{"formula": "ramsdellite titanium dioxide", "case": "Rh atom occupying a Ti lattice site (Rh_{Ti}), 1 out of 8", "xc": "PET-OMat-S (machine-learned potential)", "substitution energy [eV]": 7.28}
{"formula": "L12 AuCu₃", "sg": "#221", "xc": "MS1", "density of states within about 0.4 eV of the Fermi level [states/eV per atom]": 0.284}
{"formula": "orthorhombic Al₄TiGeO₁₀", "sg": "#38", "case": "neutral O-site vacancy (V_{O}) (next to 3 Al and 1 Ti), 48-atom supercell", "xc": "DD-r2SCANH", "calculated widest gap near the Fermi level [eV]": 3.487, "calculated gap between filled and empty levels [eV]": 2.969}
{"formula": "HfTa2TiSe8", "case": "P substituting for Se (site 1 of 8) in a sheet, 1 in 32", "xc": "MACE-MPA-0 (machine-learned potential)", "substitution energy [eV]": 0.79}
{"formula": "tetragonal chromium monosilicide", "sg": "#129", "case": "(001)-oriented surface, film thickness 10.3 Å", "xc": "SCAN+rVV10", "density of states within about 0.2 eV of the Fermi level [states/eV per atom]": 0.532, "spin polarisation near the Fermi level [%]": 19.11, "largest spin moment on one atom [μB]": 3.102}
{"formula": "orthorhombic In₂GaBAs₄", "sg": "#25", "case": "N atom occupying an As lattice site (N_{As}) (next to 2 B), 1 out of 16", "xc": "PBEsol+D3", "remark": "doubtful: it includes the strain energy of another functional's geometry", "substitution energy [eV]": -0.20}
{"formula": "tetragonal indium tin telluride (InSn₂Te₄)", "sg": "#122", "xc": "PBEsol", "lattice constant a [Å]": 10.46, "lattice constant c [Å]": 8.493, "density [g/cm³]": 6.160, "mean distance to the nearest neighbour [Å]": 2.907, "shortest distance between two atoms [Å]": 2.868}
{"formula": "tetragonal Hf₄CN₃", "sg": "#123", "case": "(110)-oriented surface, film thickness 9.1 Å", "xc": "r2SCAN+D3(BJ)+SOC", "work function [eV]": 2.26}
{"formula": "Ti-Ta-Bi compound Ti₂TaBi", "case": "(110) slab, roughly 12 Å in thickness, outermost Bi sites occupied by Sb", "xc": "HSE06", "calculated band gap [eV]": 0.00}
{"formula": "monoclinic titanium tin platinum sulfide (TiSnPtS₆)", "sg": "#8", "case": "neutral native Pt interstitial (Ptᵢ), 27-atom supercell", "xc": "r2SCAN+rVV10", "largest shift of a host atom [Å]": 0.317}
{"formula": "rhombohedral thallium gallium fluoride (TlGaF₆)", "sg": "#148", "case": "Si atom occupying a Ga lattice site (Si_{Ga}), 1 out of 4", "xc": "LDA", "remark": "doubtful", "net spin moment of the cell [μB]": 0.000, "largest spin moment on one atom [μB]": 0.000}
{"formula": "orthorhombic Hf-Ru-Al compound Hf₃Ru₄Al", "sg": "#47", "xc": "HSE06", "volume [Å³ per atom]": 15.9}
{"formula": "tetragonal titanium niobium tantalum carbide (TiNb₂TaC₄)", "sg": "#123", "xc": "HSE06", "energy of formation [eV per atom]": -0.82}
{"formula": "TiNi6Ge6", "sg": "P6/mmm", "case": "(10-11) surface, 11.3 Å film", "xc": "PBEsol", "density of states within about 0.2 eV of the Fermi level [states/eV per atom]": 0.798, "largest spin moment on one atom [μB]": 0.000}
{"formula": "tetragonal Mg-Pd-Cu compound MgPd₂Cu", "sg": "#123", "case": "neutral interstitial B atom (Bᵢ), pure-element reservoirs, 32-atom supercell", "xc": "HSE06", "remark": "doubtful: it includes the strain energy of another functional's geometry", "defect formation energy [eV]": 0.45}
{"formula": "orthorhombic chromium aluminum selenide (CrAlSe₃)", "sg": "#36", "case": "free-standing 2D crystal, 2-layer", "xc": "rVV10", "largest spin moment on one atom [μB]": 2.940}
{"formula": "tetragonal Hf-In compound HfIn₂", "sg": "#123", "xc": "r2SCAN+D3(BJ)-ATM+SOC", "density of states within about 0.4 eV of the Fermi level [states/eV per atom]": 0.659}
{"formula": "hexagonal Ru-Sn-Pb compound RuSnPb₇", "sg": "#174", "xc": "MACE-MPA-0 (machine-learned potential)", "bulk modulus [GPa]": 41}
{"formula": "orthorhombic V-Pd compound VPd₅", "sg": "#65", "xc": "r2SCAN+rVV10", "density of states within about 0.2 eV of the Fermi level [states/eV per atom]": 0.978, "spin polarisation near the Fermi level [%]": 48.81, "largest spin moment on one atom [μB]": 1.625}
{"formula": "trigonal Y-Pt-In-Al compound Y₂Pt₄InAl", "sg": "#164", "xc": "PBEsol", "volume [Å³ per atom]": 19.0}
{"formula": "monoclinic Zr₂TiGeO₈", "sg": "#3", "case": "Bi atom occupying a Ge lattice site (Bi_{Ge}), 1 out of 4", "xc": "r2SCAN", "substitution energy [eV]": 2.86}
{"formula": "Cd3Sn4HgTe8", "sg": "C2/m", "case": "Pb substituting for Sn (site 1 of 2), 1 in 8", "xc": "PET-OMAD-S (machine-learned potential)", "substitution energy [eV]": -0.05}
{"formula": "tetragonal Fe-Ir compound Fe₇Ir", "sg": "#139", "case": "(100)-oriented surface, film thickness 8.0 Å", "xc": "PBEsol", "calculated band gap [eV]": 0.00}
{"formula": "monoclinic RbKBa₄Bi₂O₁₀", "sg": "#12", "xc": "HSE06", "density [g/cm³]": 6.145, "mean distance to the nearest neighbour [Å]": 2.329, "lattice constant a [Å]": 7.803, "lattice constant b [Å]": 12.11, "lattice constant c [Å]": 7.803, "β of the conventional cell [°]": 113.5}